Calculated properties

According to GGA-PBEsol, the perovskite polymorph of BaZrO₃ ((110) film at +2% biaxial strain, space group Ibam, pseudocubic axes a ≤ b, single domain at 0 K and fixed strain) (remark: not checked against measurements) has an isotropic average of the static dielectric tensor of 75.6, a static relative permittivity along the film normal of 52.1, a static dielectric constant along a of 65.4, a zero-frequency dielectric constant for E ∥ b of 65.6 and a static ε_r along c of 95.9.

At the HSE level, the tetragonal (P42/nmc) phase of Hf₀.₅Zr₀.₅O₂ doped with Pb on 9.38% of cation sites, with 4.69% of the O sites vacant for charge compensation (zero external stress, random alloy modelled by one Zr₁₅Hf₁₄Pb₃O₆₁ SQS) (remark: the same calculation in r2SCAN+rVV10 missed its lab check; the tetragonal cell is distorted, and is tetragonal only on average) shows a one third of the trace of the static dielectric tensor at fixed strain of 28.6, a lowest principal static dielectric constant at constant strain of 24.1, a middle eigenvalue of the static dielectric tensor at fixed strain of 29.3 and a highest principal static k value at fixed strain of 32.4.

At the HSE level, dual cation-doped m-HfO₂ (P21/c) with La on 12.5% and Ti on 6.25% of cation sites and charge-compensating vacancies on 3.12% of O sites (zero external stress, random alloy modelled by one Hf₂₆La₄Ti₂O₆₂ SQS) shows a one third of the trace of the static dielectric tensor at fixed strain of 20.3, a lowest principal static dielectric constant at constant strain of 16.8, a middle eigenvalue of the static dielectric tensor at fixed strain of 21.6 and a highest principal static k value at fixed strain of 22.5.

According to GGA-PBEsol, TiO₂ in the rutile structure with Sc on 1 of the Ti sites and Li on 1 of the interstitial sites in 8 formula units (energetically most favorable arrangement found, no external stress, P1 space group, axes of the rutile parent cell with a ≤ b, single-domain fixed-cell response at 0 K) (remark: the same calculation in r2SCAN+rVV10 missed its lab check; functionals disagree on whether it's polar; the cell is polar, so this may be a frozen ferroelectric's response; undoped rutile TiO2 comes out much too soft) has an isotropic average of the static dielectric tensor of 116, a static dielectric constant along a of 100, a zero-frequency dielectric constant for E ∥ b of 118 and a static ε_r along c of 130.

According to GGA-PBEsol, monoclinic (P21/c) HfO2 with Al on 12.5% of the cation sites and compensating vacancies on 3.12% of the O sites, with the dopants filling adjacent cation planes in turn, normal to the polar phase's a axis (unstrained Hf₂₈Al₄O₆₂ supercell) has a one third of the trace of the static dielectric tensor at fixed strain of 17.9, a lowest principal static dielectric constant at constant strain of 14.9, a middle eigenvalue of the static dielectric tensor at fixed strain of 18.8 and a highest principal static k value at fixed strain of 19.9.

According to r2SCAN+rVV10, Ce-doped tetragonal Hf₀.₅Zr₀.₅O₂ (P42/nmc) with 12.5% of the cation sites substituted (epitaxially strained to the (111) plane of the polar phase at 0% biaxial strain, in its own lowest-energy orientation, single Hf₁₄Zr₁₄Ce₄O₆₄ SQS) (remark: this method missed its lab check; the tetragonal cell is distorted, and is tetragonal only on average) has a one third of the trace of the static dielectric tensor at fixed strain of 38.9, a clamped out-of-plane static dielectric constant, with the fourfold axis tilted about 55° from the normal of 37.3, a lowest principal static dielectric constant at constant strain of 22.2, a middle eigenvalue of the static dielectric tensor at fixed strain of 45.4 and a highest principal static k value at fixed strain of 49.0.

According to GGA-PBEsol, the tetragonal (P42/nmc) phase of HfO₂ doped with Sc on 12.5% of cation sites, with 3.12% of the O sites vacant for charge compensation (zero external stress, random alloy modelled by one Hf₂₈Sc₄O₆₂ SQS) (remark: the same calculation in r2SCAN+rVV10 missed its lab check; the tetragonal cell is distorted, and is tetragonal only on average) has a one third of the trace of the static dielectric tensor at fixed strain of 33.2, a lowest principal static dielectric constant at constant strain of 21.4, a middle eigenvalue of the static dielectric tensor at fixed strain of 32.4 and a highest principal static k value at fixed strain of 45.7.

At the GGA-PBEsol level, tetragonal (P42/nmc) HfO2 with Ce on 12.5% of the cation sites (stress-free, one quasi-random Hf28Ce4O64 cell) (remark: the same calculation in r2SCAN+rVV10 missed its lab check; the tetragonal cell is distorted, and is tetragonal only on average) shows a one third of the trace of the static dielectric tensor at fixed strain of 28.5, a lowest principal static dielectric constant at constant strain of 25.2, a middle eigenvalue of the static dielectric tensor at fixed strain of 29.6 and a highest principal static k value at fixed strain of 30.6.

At the HSE level, polar orthorhombic (Pca21) Hf0.5Zr0.5O2 with La on 3.12% of the cation sites, Ga on 3.12% of the cation sites and compensating vacancies on 1.56% of the O sites (stress-free, one quasi-random Hf15Zr15LaGaO63 cell) shows a one third of the trace of the static dielectric tensor at fixed strain of 23.2, a κ along the long axis a (static, fixed strain) of 20.9, a clamped static relative permittivity along b of 24.0 and a static dielectric constant along the polar c axis at fixed strain of 24.7.

According to r2SCAN+rVV10 with PBEsol's Born charges and ε∞, (La, Al) co-doped Ruddlesden-Popper Sr₂TiO₄ (2 La on Sr sites and 2 Al on Ti sites per 4 formula units) (lowest arrangement found, stress-free, space group Pmma, the ideal Ruddlesden-Popper cell's axes a ≤ b, single domain at 0 K and fixed strain) (remark: this method missed its lab check) has an isotropic average of the static dielectric tensor of 24.0, a static dielectric constant along a of 26.1, a zero-frequency dielectric constant for E ∥ b of 26.1 and a static ε_r along c of 19.9.

According to r²SCAN, the tetragonal (P42/nmc) phase of HfO₂ doped with Y on 6.25% of cation sites, with 1.56% of the O sites vacant for charge compensation (epitaxially strained to the (111) plane of the polar phase at -2% biaxial strain, in its own lowest-energy orientation, single Hf₃₀Y₂O₆₃ SQS) (remark: the same calculation in r2SCAN+rVV10 missed its lab check; the tetragonal cell is distorted, and is tetragonal only on average) has a one third of the trace of the static dielectric tensor at fixed strain of 30.9, a clamped out-of-plane static dielectric constant, with the fourfold axis tilted about 55° from the normal of 26.2, a lowest principal static dielectric constant at constant strain of 18.2, a middle eigenvalue of the static dielectric tensor at fixed strain of 30.3 and a highest principal static k value at fixed strain of 44.2.

At the r2SCAN+rVV10 level, (Ga, Nb) co-doped monoclinic Hf₀.₅Zr₀.₅O₂ (P21/c) with 12.5% Ga and 12.5% Nb on the cation sites (zero external stress, random alloy modelled by one Hf₁₂Zr₁₂Ga₄Nb₄O₆₄ SQS) shows a one third of the trace of the static dielectric tensor at fixed strain of 20.5, a lowest principal static dielectric constant at constant strain of 16.9, a middle eigenvalue of the static dielectric tensor at fixed strain of 21.2 and a highest principal static k value at fixed strain of 23.2.

At the r2SCAN+rVV10 with PBEsol's Born charges and ε∞ level, an anatase cell of 16 TiO₂ units with strontium replacing 1 of the titanium atoms and 2 H in the interstices (lowest in energy of the arrangements tried, relaxed to σ_ij = 0, C2 space group, ideal anatase frame with a ≤ b, one domain, fixed-strain response at 0 K) (remark: this method missed its lab check) shows an isotropic average of the static dielectric tensor of 37.9, a static dielectric constant along a of 43.4, a zero-frequency dielectric constant for E ∥ b of 43.4 and a static ε_r along c of 26.8.

According to r²SCAN, t-Hf₀.₅Zr₀.₅O₂ (space group P42/nmc) co-doped with 3.12% Al and 3.12% Ga on cation sites plus 1.56% compensating V_O per O site (zero external stress, random alloy modelled by one Hf₁₅Zr₁₅AlGaO₆₃ SQS) (remark: the same calculation in r2SCAN+rVV10 missed its lab check; the tetragonal cell is distorted, and is tetragonal only on average; the cell is held, and may deform if free; linear only in small fields) has a one third of the trace of the static dielectric tensor at fixed strain of 41.7, a lowest principal static dielectric constant at constant strain of 19.2, a middle eigenvalue of the static dielectric tensor at fixed strain of 44.9 and a highest principal static k value at fixed strain of 61.2.

According to r²SCAN, monoclinic (P21/c) HfO2 with Al on 6.25% of the cation sites and Nb on 6.25% of the cation sites (stress-free, one quasi-random Hf28Al2Nb2O64 cell) has a one third of the trace of the static dielectric tensor at fixed strain of 18.7, a lowest principal static dielectric constant at constant strain of 15.5, a middle eigenvalue of the static dielectric tensor at fixed strain of 19.5 and a highest principal static k value at fixed strain of 21.2.

At the HSE level, tetragonal (P42/nmc) ZrO2 with Y on 6.25% of the cation sites, Ge on 3.12% of the cation sites and compensating vacancies on 1.56% of the O sites (stress-free, one quasi-random Zr29Y2GeO63 cell) (remark: the same calculation in r2SCAN+rVV10 missed its lab check) shows a one third of the trace of the static dielectric tensor at fixed strain of 35.5, a lowest principal static dielectric constant at constant strain of 21.4, a middle eigenvalue of the static dielectric tensor at fixed strain of 41.1 and a highest principal static k value at fixed strain of 43.9.